r2SCAN and r2SCAN+rVV10 gives CaAu2F12 in C2 a refractive index for light polarized at θ = 67° from z and φ = 0° from x of 1.615, a refractive index for polarisation parallel to the b-axis of 1.619 and a refractive index for light polarized at θ = 23° from z and φ = 180° from x of 1.629.
r2SCAN and r2SCAN+rVV10 gives AgIn4AlSe8 in P-42m a refractive index for light polarized perpendicular to the c axis of 2.632 and a refractive index nc (E ∥ c) of 2.620.
r2SCAN gives MgCdSeS in R3m a refractive index for light polarized perpendicular to the c axis of 2.231 and a refractive index nc (E ∥ c) of 2.200.
r2SCAN and r2SCAN+rVV10 predicts that W3MoSe4S4 in P-6m2 has a refractive index for light polarized perpendicular to the c axis of 3.790 and a refractive index nc (E ∥ c) of 2.446.